First-principles data

## SrAg₆Al₄ (P6̄m2, No. 187)
DFT-r2SCAN results
average Bader volume of Sr: 19.4 Å^3
average Bader volume of Ag: 23.1 Å^3
average Bader volume of Al: 12.9 Å^3

## Ba₄Au₉Al₁₃ (P6̄m2, No. 187)
DFT-r2SCAN results
barium 5d density of states at the Fermi energy per eV per barium atom: 0.54
gold 5d density of states at the Fermi energy per eV per gold atom: 0.087
aluminum 3p density of states at the Fermi energy per eV per aluminum atom: 0.41

## C₁₈H₂₀N₂O₁₄S₂ (P1̄, No. 2)
r2SCAN+rVV10 results
dNN(H–O): 0.99 Å
dNN(C–H): 1.08 Å
dNN(H–N): 1.13 Å
dNN(C–O): 1.24 Å
NN C–C separation: 1.38 Å
dNN(O–S): 1.46 Å

## CaYGa₆ (Pmm2, No. 25)
DFT-r2SCAN results
R at λ = 450 nm: 65 %
R at λ = 550 nm: 65 %
R at λ = 633 nm: 68 %
R at λ = 650 nm: 68 %